1. CdMgSSe2Zn [Cc]: WC (remark: doubtful: it includes the strain energy of another functional's geometry) energy of mixing from MgCd2SSe2 and MgZn2SSe2 in the Cmc21 structure 0.517 meV/atom